## SrCaGe2N2 (space group P21/m), (2,2) superlattice
MACE-MPA-0 (machine-learned potential) results
bulk elastic modulus: 63 GPa

## Zr2TaBi (space group P4/mmm)
PET-MAD-S 1.6 (machine-learned potential) results
bulk elastic modulus: 104 GPa

## Cu3Ag3Al2 (space group Pmm2), 1 + 1 superlattice
EAM (force field) results
bulk elastic modulus: 112 GPa

## La4GePTe2 (space group Cmmm)
PET-MAD-S 1.6 (machine-learned potential) results
bulk elastic modulus: 52 GPa

## FeRuN4 (space group P21212), (2,2) superlattice
PET-OMat-S (machine-learned potential) results
bulk elastic modulus: 275 GPa

## Zr2Ti2IrCu (space group P4/mmm), (1,1) superlattice
MACE-MPA-0 (machine-learned potential) results
bulk elastic modulus: 141 GPa

## Ag2ScInS4 (space group I-4), (1,1) superlattice
PET-MAD-S 1.6 (machine-learned potential) results
bulk elastic modulus: 54 GPa

## MnMoIr6 (space group P-3m1), (2,2) superlattice
PET-OMat-S (machine-learned potential) results
bulk elastic modulus: 261 GPa

## Sr4Pt2AuZn (space group P-6m2)
PET-OMat-S (machine-learned potential) results
bulk elastic modulus: 26 GPa

## Ru2Co2Cu2AlGa (space group P4mm), 1 + 1 superlattice
r²SCAN results
remark: doubtful
bulk elastic modulus: 195 GPa

## Re2S2TeSe (space group Imm2), (1,1) superlattice
PET-MAD-S 1.6 (machine-learned potential) results
bulk elastic modulus: 84 GPa

## Mg2Ag2AsP (space group P4mm), (1,1) superlattice
PBEsol results
bulk elastic modulus: 82 GPa